{"compound": "α-cristobalite SiO2(101) with 4.9 single silanols per nm²", "system": "etch step (*O)SiF3 + HF(g) → *OH + SiF4(g) (HF breaking the last Si-O back bond; once the site has reacted with 2 HF), 1.63 nm² cell", "method": "r2SCAN+rVV10", "remark": "this method missed its lab check on barriers", "E(TS) − E(adsorbed state) [eV]": 1.30, "apparent activation barrier relative to the separated reactants [eV]": 0.56, "reverse reaction barrier with the products still adsorbed [eV]": 1.00}
{"compound": "elementary step Mo(CO)5* + * → Mo(CO)4* + CO* on Mo(321)", "method": "RPBE//rev-vdW-DF2", "remark": "the barrier may be too low, as DFT didn't follow the whole path; the top lies below the separated reactants or products", "E_TS − E_IS, with the adsorbed reactant as initial state [eV]": -0.05}
{"compound": "diamond cubic Si", "space_group": "Fd-3m", "system": "Au on Si's site next to In on Si's site, net spin 1 μB at charge +1 and 2 μB at charge 0", "method": "HISS", "remark": "the spin is unsure", "ΔQ (+1/0) [amu^½ Å]": 1.98, "largest atom displacement on changing charge state, +1/0 [Å]": 0.11}
{"compound": "gas-phase ion-pair formation e⁻ + HfCl4(NHMe2) → HfCl3(NHMe2)⁺ + Cl⁻ + e⁻", "method": "r2SCAN-D4//ωB97X-D3(BJ)", "remark": "not checked against measurements", "reaction threshold energy from thermochemistry at 0 K [eV]": 7.08}
{"compound": "a-InGaZnO4", "system": "O atom (bonded to 2 In, 1 Ga and 1 Zn; 3.21 Å from the defect) at an O vacancy holding one H (charge +1; as H on metal; the missing O was bonded to 2 Ga and 1 Zn; nearest metals Zn at 2.2 Å, Ga at 2.2 Å, Ga at 2.4 Å, Zn at 2.8 Å and Ga at 3.2 Å)", "method": "LAK on r2SCAN geometries", "remark": "such values missed their lab check; a learned potential made the glass", "¹⁷O NMR quadrupolar coupling parameter C_Q [MHz]": 2.04}
{"compound": "the reaction CHCCHCCCHCHO* → CHCCHCCCHCO* + H* on Ru(10-11)", "method": "rev-vdW-DF2", "C-H bond length in the transition state (breaking bond) [Å]": 1.44, "abs(ν_imag) at the TS, rigid slab [cm-1]": 670, "Q_ads^TS (Bader, net) [e]": -1.52, "ΔE_ZPE‡ for the forward reaction [eV]": -0.15}
{"compound": "h-BN", "system": "substitutional Br impurity at the N site", "method": "DD-RSH-CAM", "max. stable charge state q [e]": 2, "lowest stable charge state [e]": -2}
{"compound": "gas-phase dissociative electron attachment e⁻ + 4-CF3C6H4NH2 → C7H6F2N⁻ (SMILES Nc1ccc([C](F)F)cc1) + F", "system": "parent molecule: 4-(trifluoromethyl)aniline", "method": "ωB97M-V//ωB97X-D3(BJ)", "remark": "not checked against measurements", "reaction threshold energy from thermochemistry at 0 K [eV]": 4.32}